Q: What does r2SCAN give for ordered Mg0.75Zn0.25O (No. 12) (biaxial ε∥ = +0.8%, (010) plane)?
A: The lattice constant a is 9.962 Å, the lattice constant b is 2.971 Å, the lattice constant c is 5.204 Å, the density is 4.430 g/cm³, the mean distance to the nearest neighbour is 2.106 Å and the shortest distance from O to its first shell of neighbours is 2.097 Å.

Q: What does rev-vdW-DF2 give for L12 Pd3Sn (Pm-3m) (remark: without LO-TO splitting)?
A: The highest zone-center phonon frequency is 193 cm-1.

Q: What does r2SCAN give for L10 PtV?
A: The formation energy is -0.62 eV/atom.

Q: What does r²SCAN+D3(BJ) give for BI3 (No. 176) (P = 6 GPa)?
A: The lowest optical phonon at the zone centre (negative if imaginary) is 52.03 cm⁻¹.

Task: estimate the MACE-MPA-0 (machine-learned potential) result for Ba3O9Sc4 (No. 148).
Answer: volume 14.9 Å³/atom

Q: What does HSE06 give for CdCu2GeSe2Te2 (No. 5) (remark: doubtful: it includes the strain energy of another functional's geometry)?
A: The formation energy is -0.37 eV/atom.

Task: estimate the MACE-MPA-0+D3(BJ) (machine-learned potential) result for Au2KNaTe2 (No. 38) (remark: doubtful: it relaxed to a cell whose proportions differ from the given one's by over 8%).
Answer: volume 30.6 Å³/atom

Task: estimate the LDA result for Cs3S4Ta (No. 217).
Answer: formation energy -1.35 eV/atom

Q: What does mBEEF give for LaP2Sc (No. 123)?
A: The density of states within about 0.2 eV of the Fermi level is 0.051 states/eV per atom.

Q: What does PBEsol give for LaIr2Ga2 (I4/mmm)?
A: The elastic constant C33 is 195.1 GPa, the elastic constant C44 is 56.86 GPa, the Poisson's ratio (Hill average) is 0.314, the longitudinal speed of sound in a polycrystal is 4.197 km/s, the transverse speed of sound in a polycrystal is 2.186 km/s and the elastic Debye temperature is 276.1 K.

Q: What does LDA give for GeINaO6 (No. 149) (biaxial ε∥ = -3%, (0001) plane)?
A: The lowest optical phonon at the zone centre (negative if imaginary) is 142.2 cm⁻¹.

Task: estimate the OFR2 result for FeB-type HfSi.
Answer: density of states within about 0.4 eV of the Fermi level 0.271 states/eV per atom